An O atom (bonded to 2 Ga and 1 Zn; 3.30 Å from the defect) at interstitial H (charge -1; as a hydroxyl; nearest metals In at 2.6 Å, Zn at 2.6 Å, Ga at 3.0 Å, Ga at 3.0 Å and Ga at 3.1 Å) in low-density amorphous structure of InGaZnO₄ at 5.24 grams per cubic centimetre was studied in r2SCAN (remark: such values missed their lab check; a learned potential made the glass; metals trap two of the electrons, and in HSE06 such forms are almost never as stable as charge +1; the sign means little, as η is near 1), where its quadrupole coupling C_Q of ¹⁷O equals 3.97 MHz and its field-gradient asymmetry η equals 0.95. Within LAK on r2SCAN geometries, an In atom (neighbours O at 2.14, 2.14, 2.15, 2.18, 2.20 and 2.36 Å; nearest metal Zn at 2.99 Å; 4.17 Å from the defect) at an O vacancy holding two H (charge +1; as two H on metals; the missing O was bonded to 2 In and 1 Ga; nearest metals Ga at 1.7 Å, In at 2.1 Å, Zn at 3.1 Å, In at 3.3 Å and Zn at 3.3 Å) in amorphous In-Ga-Zn oxide (In:Ga:Zn = 5:1:6) (remark: a learned potential made the glass; the structure isn't a minimum in HSE06; the isotropic part lacks core polarization; this form is never the stable one in HSE06) is found to have an isotropic ¹¹⁵In hyperfine coupling of -32.5 MHz, a principal ¹¹⁵In hyperfine value (smallest in size) of -28.9 MHz, a principal ¹¹⁵In hyperfine value (middle in size) of -33.9 MHz and a principal ¹¹⁵In hyperfine value (largest in size) of -34.7 MHz. The band of the rock of CH3 bonded to Si (the highest in wavenumber of 4 such; 2 modes per cell) at the reacting site after the step N-H* + SiMe3(NMe2) → N-SiMe2(NMe2)* + CH4 on β-Si3N4(0001) with 6.0 NH2 and 6.0 NH per nm² (1.5 nm² cell) was studied in r2SCAN+rVV10 (remark: such values missed their lab check in r2SCAN+rVV10; the product may have lower forms), where its harmonic wavenumber of the band's lowest mode equals 843 cm-1 and its harmonic wavenumber of the band's highest mode equals 855 cm-1. the gas-phase dissociation Te(OH)(OMe) → Te(OMe) + OH was studied in PBE0-D3(BJ)//ωB97X-D3(BJ) (remark: not checked against measurements), where its bond dissociation energy at 0 K equals 2.77 eV. Within a collision-limit estimate on PBE0-D3(BJ), the gas-phase reaction BH2(SiH3) → BH2 + SiH3 (remark: not checked against measurements) is found to have a log10 of an upper bound on the high-pressure rate constant in s⁻¹ (200 °C) of -21.2, a log10 of an upper bound on the high-pressure rate constant in s⁻¹ (300 °C) of -14.5 and a log10 of an upper bound on the high-pressure rate constant in s⁻¹ (400 °C) of -9.8. Within r2SCAN+rVV10, zinc blende GaN with Y on 4.17% of the cation sites (stress-free, one quasi-random Ga46Y2N48 cell) is found to have a volume per cation site of 23.10 Å³. MoO₂ on the Mo/Si-terminated (110) surface of tetragonal MoSi₂ was studied in rev-vdW-DF2, where its shortest bond from adsorbate Mo to surface Si equals 2.36 Å, its shortest bond from adsorbate Mo to surface Mo equals 2.83 Å, its shortest bond from adsorbate O to surface Mo equals 2.04 Å and its Mo-O bond length within the adsorbate equals 1.88 Å. A platinum substitutional complexed with a nitrogen substitutional in silicon-I (charge 0, spin 1/2, about C1 symmetry, nucleus: Si with 1 Pt at 2.34 Å and 3 Si at 2.35 to 2.40 Å, 2.34 Å from the atom with the most spin) was studied in r2SCAN on HSE06 geometries (remark: this charge is never the stable one; the isotropic part lacks core polarization), where its isotropic ²⁹Si hyperfine coupling a equals -38.5 MHz and its axial ²⁹Si hyperfine coupling b (A∥ = a + 2b) equals -6.54 MHz.